## monoclinic HfO2 [P21/c], Fe on Hf's site, net spin 5 μB at charge +1 and 4 μB at charge 0
DD-r²SCAN + one-dimensional multiphonon theory with HSE06 coupling results
remark: the spin is unsure; a lower electronic state was found; the host also self-traps holes; from an extrapolated curve; near or past the s-wave limit, so it only shows fast capture; such values missed their lab check badly, and real capture can be far faster
direct NMP hole capture cross section, 300 K, charge state 0: 4.7e-14 cm²

## amorphous mixed oxide of indium, gallium and zinc in the atomic proportions 1:4:1, O atom (neighbours Ga at 1.82 Å (which has 5 O), Ga at 2.05 Å (4 O), In at 2.21 Å (4 O); 2.05 Å from the defect) at an O vacancy holding one H (charge -1; as H on metal; the missing O was bonded to 3 Ga; nearest metals Ga at 1.8 Å, Ga at 2.0 Å, Ga at 2.3 Å, In at 2.8 Å and Ga at 2.9 Å)
HSE06 ΔSCF on r²SCAN geometries results
remark: not checked against measurements; a learned potential made the glass; metals trap two of the electrons, and in HSE06 such forms are almost never as stable as charge +1; includes a lasting rearrangement of the glass; without the cell's charged background, about 0.2 eV higher per unit of positive charge
O 1s core-level binding energy shift relative to the O average in the defect-free film: -0.17 eV

## aqueous reaction In(OH)2(H2O)-OSi(OH)3 + F⁻ (In–O cleavage, In silicate cluster model), 3 further explicit waters, etchant at 1 mol/L, a path on which the metal first binds the new group
ωB97M-V/SMD//B3LYP-D4 results
remark: this method missed its lab check; the change with temperature is unreliable; the metal has fewer neighbors than in many solids, so may react far more easily than its film; the metal may hold too few waters; ωB97M-V's barriers on metals are below measured ones; forms with a further bridge, which can be much lower, were left out
Gibbs free energy barrier at 80 °C (largest rise from the reactants or any preceding minimum): 39.6 kJ mol⁻¹
log10 k (Eyring, per bond, k in s⁻¹, 80 °C, 1 M etchant): 7.0

## perovskite SrTiO3 with 4 Ca for Sr in 8 formula units, one quasi-random cell, (110) film clamped to the lattice of SrRuO3, space group P1
r²SCAN+rVV10 results
remark: not checked against measurements; functionals give different space groups; for one orientation of the dopants
average in-plane stress (tensile positive): 4.2 GPa
externally imposed biaxial lattice strain (tension taken as positive): 1.09 %

## 4H-carborundum, Si-site Mn (Mn_Si), 4H polytype, charge -2, spin 5/2, on the hexagonal site of Si, about C3v symmetry, nucleus: C with 4 Si at 1.88 to 1.90 Å, 3.61 Å from the atom with the most spin, mean of 3 alike
PBEsol on HSE06 geometries results
¹³C Fermi contact term a: 0.80 MHz
dipolar part of the ¹³C hyperfine interaction, (A∥ − A_iso)/2: 0.34 MHz
atomic spin population (Voronoi partitioning): 0.008 electrons

## clean (111) facet of Cu, reaction HfCp(NMe2)3 → Hf(C5H5)(NMe2)2* + NMe2* (HfCp(NMe2)3 = (cyclopentadienyl)tris(dimethylamido)hafnium) at a full inhibitor layer of butanethiol (bound by BuSH → C4H9S* + ½ H2; 6.1 per nm²), less one molecule per cell,, 1.48 nm² cell, gas at 10 Pa
transition-state theory on optB88-vdW//r²SCAN+rVV10 results
remark: not checked against measurements; a surface atom is drawn up, over an unknown barrier; from a constrained structure, not a true saddle; its electronic state is in doubt; with estimated vibrations
log10(k/s⁻¹) from the adsorbed state at 250 °C: -26.1

## monoclinic zirconium(IV) oxide, oxygen divacancy (V_O–V_O), charge -1, spin 1/2, on the O site with 4 Zr at a mean 2.21 Å and the O site with 4 Zr at a mean 2.21 Å, about Ci symmetry, nucleus: Zr with 6 O at 2.05 to 2.26 Å, 3.46 Å from the atom with the most spin, mean of 2 alike
DD-PBE0 on HSE06 geometries results
remark: hardly checked against measurements for such a metal; the orbital term is left out, and may be large; the isotropic part lacks core polarization
axial hyperfine parameter b of ⁹¹Zr (defined by A∥ = a + 2b): -1.61 MHz

## ZnMe2 adsorbed on Ru(0001), with a quarter layer of O in hcp hollows (2×2), coverage 0.99 per nm², reacted: split into ZnCH3 (on Ru) and CH3 (on Ru), 1 Zn-C bond opened
vdW-DF2 results
remark: not checked against measurements; other products may be lower
adsorption energy with surface reaction, referenced to the gas-phase molecule (exothermic negative): -1.07 eV